Simulation summary

Task: estimate the r²SCAN result for Cs2 Li2 O4 Si1 [P$\bar{1}$, No. 2].
Answer: computed band gap 4.7 eV

Task: estimate the r2SCAN+U result for Ag1 Cs2 F6 Ni1 [Pmc2$_1$, No. 26].
Answer: volume 16 A^3/atom

Q: What does r²SCAN give for Co3 Mn1 Ni1 Sc1 [R3m, No. 160]?
A: The maximum local magnetic moment is 3.86 Bohr magnetons, the magnetization is 1.31 T, the Fermi-level spin polarization magnitude is 69 % and the energy of the lowest non-ferromagnetic order relative to the ferromagnetic state is 71 meV per magnetic atom.

Task: estimate the r2SCAN+rVV10 result for B2 H9 K3 [P$\bar{3}$m1, No. 164].
Answer: formation energy from the elements -0.4 eV atom⁻¹

Q: What does r²SCAN give for C1 I1 Lu2 [P6$_3$/mmc, No. 194]?
A: The mass density is 9.76 g/cm3, the energy relative to competing phases is 21 meV/atom, the energy of cohesion is 5.26 eV atom⁻¹ and the DOS(E$_F$) is 0.52 per eV per atom.

Task: estimate the r2SCAN+U+rVV10 result for CoThI6 [P-31c].
Answer: maximum local magnetic moment 2.65 Bohr magnetons, magnetization 0.00 T and energy of the lowest non-ferromagnetic order relative to the ferromagnetic state -1 meV per magnetic atom

Task: estimate the a learned potential, on a structure that the potential relaxed and DFT didn't result for Li4 O5 Sb1 [P$\bar{1}$, No. 2].
Answer: volume of the MLFF-optimized structure without DFT optimization 9.90 A^3/atom, MLFF formation energy E$_{form}$ of the MLFF-optimised structure without DFT re-optimisation -1.955 eV atom⁻¹ and ML-potential decomposition energy (negative if stable, structure relaxed by the potential and not by DFT) 75 meV/atom

Q: What does DD-r2SCANH with spin-orbit coupling give for C2 Mg1 O6 Sr1 [R$\bar{3}$, No. 148]?
A: The bandgap difference (lowest direct − fundamental, DD-r2SCANH) is 0.24 eV.

Q: What does r²SCAN give for Al1 H4 Rb1 [I4$_1$/amd, No. 141]?
A: The magnetization M is 0.0 μB/atom.

Task: estimate the GGA-PBE result for orthorhombic CrN [Pmmn, No. 59].
Answer: shear elastic modulus 153 GPa and modulus of elasticity 381 GPa
When CrN (B1-NaCl, Fm-3m) is measured, the Young's modulus is 400 GPa.

Task: estimate the r²SCAN result for Ti5CuAs3 [P63/mcm].
Answer: magnetization M 0.0 μB/atom

Q: What does r²SCAN give for Si [Im$\bar{3}$m, No. 229]?
A: The formation energy from the elements is 0.3 eV atom⁻¹.

Task: estimate the r²SCAN result for K1 La1 O6 Tc2 [Fm$\bar{3}$m, No. 225].
Answer: mass density 6.33 g/cm3 and energy of cohesion 5.71 eV atom⁻¹

Task: estimate the r2SCAN+rVV10 result for TlBiTe2 [P-3m1].
Answer: shear elastic modulus 17 GPa and modulus of elasticity 43 GPa

Task: estimate the GGA-PBE result for Mg3Nb2O8 [R-3m].
Answer: magnetization M 0.0 μB/atom

Task: estimate the HSE06+D3 result for S4 Ti1 Zr1 [P2/m, No. 10].
Answer: formation energy from the elements -1.6 eV atom⁻¹

Q: What does r²SCAN give for Ge1 Si1 Zr4 [P4/nmm, No. 129]?
A: The computed band gap is 0.0 eV.

Q: What does r²SCAN give for Ga1 Mg2 Na1 S4 [I$\bar{4}$2m, No. 121]?
A: The magnetization M is 0.0 μB/atom.

Task: estimate the PET-OMat corrected by r2SCAN, by classical dynamics at 300 K result for Nd2 O5 Re1 [I4/m, No. 87].
Answer: coefficient of linear thermal expansion (CLTE) at 300 K from MD simulations using a DFT-corrected machine-learning potential 10.3 10⁻⁶/K

Task: estimate the PBE+U result for Ca2Ni3F12 [R-3] (remark: the magnetic order is undecided).
Answer: maximum local magnetic moment 1.76 Bohr magnetons, magnetization 0.20 T and energy of the lowest non-ferromagnetic order relative to the ferromagnetic state 0.0 meV per magnetic atom

Q: What does r²SCAN give for Nb3Mn8Al [P3m1]?
A: The maximum local magnetic moment is 2.81 Bohr magnetons, the magnetization is 0.00 T and the Fermi-level spin polarization magnitude is 0.0 %.

Q: What does r²SCAN give for O3 Rb1 Se1 Tl1 [P$\bar{3}$m1, No. 164]?
A: The formation energy from the elements is -1.2 eV atom⁻¹.

Q: What does r2SCAN+U give for Co1 F4 Fe2 O2 [P2$_1$/c, No. 14]?
A: The mass density is 4.57 g/cm3 and the energy relative to competing phases is 31 meV/atom.

Task: estimate the HSE result for As1 Cs1 S2 Y2 [P$\bar{3}$m1, No. 164].
Answer: computed direct gap E$_g$^dir 2.26 eV

Q: What does r²SCAN give for K2UF6 [P-62m]?
A: The maximum local magnetic moment is 1.70 Bohr magnetons, the magnetization is 0.00 T and the energy of the lowest non-ferromagnetic order relative to the ferromagnetic state is -4 meV per magnetic atom.

Task: estimate the r2SCAN+rVV10 result for Cs6Ni2O7 [P-1].
Answer: maximum local magnetic moment 1.87 Bohr magnetons, magnetization 0.00 T and energy of the lowest non-ferromagnetic order relative to the ferromagnetic state -154 meV per magnetic atom

Task: estimate the r²SCAN result for GdCrC2 [Amm2].
Answer: formation energy from the elements -0.2 eV atom⁻¹

Task: estimate the r2SCAN+U, with Eu²⁺ and U = 5 eV result for EuAlSiN3 [P21].
Answer: lowest empty 4f level in r2SCAN+U 10.5 eV and position of the highest occupied 4f level (r2SCAN+U) 0.5 eV

Q: What does GW (G0W0 from r2SCAN) give for Ba1 I2 O1 Sr1 [Ima2, No. 46] (start: r²SCAN)?
A: The computed band gap is 4.9 eV.

Task: estimate the r²SCAN result for Cu2 Na3 O6 Sb1 [C2/m, No. 12].
Answer: maximum local magnetic moment 0.66 Bohr magnetons and magnetization 0.00 T

Q: What does r²SCAN give for Na3 O3 Rb1 Sn1 [P2$_1$, No. 4]?
A: The formation energy from the elements is -1.5 eV atom⁻¹.

Task: estimate the r²SCAN result for Fe1 Li2 O2 [Immm, No. 71].
Answer: computed direct gap E$_g$^dir 0.94 eV